{"compound": "Mn5Co", "space_group": "Cmmm", "system": "(100) surface, 3.5 Å film", "method": "HSE03", "calculated band gap [eV]": 0.00}
{"compound": "In2Al5As7", "space_group": "Cm, No. 8", "method": "HSE06", "calculated widest gap near the Fermi level [eV]": 1.988, "calculated gap between filled and empty levels [eV]": 1.988}
{"compound": "ordered Hf0.5Ti0.5Pd2Al(11-20)", "space_group": "P-6m2, No. 187", "system": "4.2 Å film", "method": "HSE06", "calculated band gap [eV]": 0.00}
{"compound": "ordered CuIn0.5Al0.5O2", "space_group": "C2/m, No. 12", "system": "neutral vacancy on the Al sublattice (V_Al), 32-atom cell", "method": "r2SCAN+rVV10", "net spin moment of the cell [μB]": 3, "largest spin moment on one atom [μB]": 0.313}
{"compound": "Ni8InSn2(0 0 1)", "space_group": "Immm, No. 71", "system": "16.4 Å film", "method": "HISS", "work function [eV]": 4.69}
{"compound": "ordered W0.5Mo0.5", "space_group": "Amm2, No. 38", "system": "neutral Mo on the W site (Mo_W) (site 3 of 3), 36-atom cell, Mo-rich", "method": "HSE06", "remark": "doubtful: it includes the strain energy of another functional's geometry", "defect formation energy [eV]": 0.03}
{"compound": "UNiO4", "space_group": "Imma", "system": "neutral U vacancy, 24-atom cell", "method": "HSE06", "calculated widest gap near the Fermi level [eV]": 0.408, "calculated gap between filled and empty levels [eV]": 0.000}
{"compound": "Ti5ZnGa2(1 0 0)", "space_group": "I4/mmm, No. 139", "system": "4.0 Å film", "method": "HSE06", "density of states within about 0.2 eV of the Fermi level [states/eV per atom]": 0.731}
{"compound": "BaPtGe3", "space_group": "I4mm, No. 107", "system": "Cu substitutional on Pt (Cu_Pt), 1 in 5", "method": "r²SCAN", "substitution energy [eV]": 1.58}
{"compound": "ordered Ba0.5Sr0.5MgBi2(1 0 0)", "space_group": "I4mm, No. 107", "system": "11.6 Å film", "method": "r²SCAN", "work function [eV]": 3.76}
{"compound": "C15 TaV2", "system": "Sb substitutional on Ta (Sb_Ta), 1 in 8", "method": "r²SCAN", "lattice constant a [Å]": 7.109, "mean distance from the doped site to its 16 nearest neighbours [Å]": 3.010, "change in volume per atom [%]": 0.303}
{"compound": "NaAuI3", "space_group": "C2/m, No. 12", "method": "r²SCAN", "volume [Å³ per atom]": 37.3}
{"compound": "Heusler MnCo2Si", "system": "As substitutional on Si (As_Si), 1 in 8", "method": "LDA", "density of states within about 0.4 eV of the Fermi level [states/eV per atom]": 0.556, "spin polarisation near the Fermi level [%]": 10.15, "largest spin moment on one atom [μB]": 2.885}
{"compound": "Hf3MnPd2", "space_group": "P4mm", "method": "AM05", "net moment [μB per atom]": 0.53}
{"compound": "Ni13Au3", "space_group": "Amm2", "system": "Li substituting for Au (next to 2 Au and 10 Ni), 1 in 6", "method": "SevenNet-l3i5 (machine-learned potential)", "substitution energy [eV]": -0.93}
{"compound": "Nb2Pd9Bi", "space_group": "P4/mmm, No. 123", "system": "neutral vacancy on the Pd sublattice (V_Pd) (site 4 of 4), 24-atom cell", "method": "PBEsol", "density of states within about 0.4 eV of the Fermi level [states/eV per atom]": 0.731}
{"compound": "MgLaPtIn3", "space_group": "Pmma", "method": "PBEsol", "volume [Å³ per atom]": 22.6}
{"compound": "Ga4SiO8", "space_group": "C2/m", "method": "HSE06", "shortest distance between two atoms [Å]": 1.717}
{"compound": "TiBrI2", "space_group": "Amm2, No. 38", "system": "Pb substitutional on Ti (Pb_Ti), 1 in 8", "method": "HSE06+D3(BJ)", "calculated widest gap near the Fermi level [eV]": 1.086, "calculated gap between filled and empty levels [eV]": 1.086}
{"compound": "Pd5Sn", "space_group": "C2/m", "method": "optB88-vdW", "density of states within about 0.4 eV of the Fermi level [states/eV per atom]": 0.780}
{"compound": "BaSr3Sn2O8", "space_group": "Amm2", "method": "PBEsol+D3", "remark": "doubtful: it includes the strain energy of another functional's geometry", "energy of mixing from Ba2SnO4 and Sr2SnO4 in the I4/mmm structure [meV/atom]": 7.956}
{"compound": "Ba2Sn2S3O3", "space_group": "Fmmm, No. 69", "method": "HSE06", "remark": "doubtful: it includes the strain energy of another functional's geometry", "energy of formation [eV per atom]": -1.51}
{"compound": "NdPtIn", "space_group": "P-62m, No. 189", "method": "r²SCAN", "net moment [μB per atom]": 1.15}
{"compound": "Ru3Pt2Ni(0 1 0)", "space_group": "Cm, No. 8", "system": "6.8 Å film", "method": "HSE03", "remark": "doubtful: it includes the strain energy of another functional's geometry", "surface energy [J/m²]": 2.19}